First-principles data

VTiO<sub>4</sub> (space group I-4m2, no. 119), under biaxial strain of +0.75% in the (001) plane
functional: PET-OMat-S (machine-learned potential)
strain energy: 1.105 meV per atom
average in-plane stress (σ<sub>xx</sub> + σ<sub>yy</sub>)/2 (tensile > 0): 2.018 GPa

PuCo2Si2 (space group Fmmm), +1.5% uniaxial strain along [100]
functional: MACE-MPA-0 (machine-learned potential)
strain energy: 1.616 meV per atom
axial stress under uniaxial loading (tensile positive): 2.263 GPa